{"compound": "M-type lutetium tantalate", "system": "lutetium-site rhenium (ReLu), 1-in-4 replacement", "method": "DFT (r2SCAN)", "net magnetic moment of the simulation cell (spin only) [μ_B]": 2, "max. atomic spin moment ms [μ_B]": 1.208}
{"compound": "Au5In2Pd", "space_group": "#55", "system": "neutral missing palladium atom (VPd), simulation box of 32 atoms", "method": "DFT (r2SCAN)", "average DOS within approximately ±0.4 eV of the Fermi level [states/eV per atom]": 0.336}
{"compound": "Mg2Pd3Pt", "space_group": "#65", "method": "r2SCAN+SOC", "average DOS within approximately ±0.2 eV of the Fermi level [states/eV per atom]": 0.431}
{"compound": "As4BGa2In", "space_group": "#160", "method": "AM05", "average DOS within approximately ±0.4 eV of the Fermi level [states/eV per atom]": 0.039}